Simulation summary

[rSCAN] CoNi4Al5 [P4/mmm]: E_form = -0.65 eV per atom